First-principles data

formula & space group & method & remark & m$_{h}$* (harmonic average over directions) [mₑ] \\
\hline
InBi3SSeTe4 & Cm & DFT-LDA & doubtful: the gap is so narrow that the bands may be inverted & 0.173 \\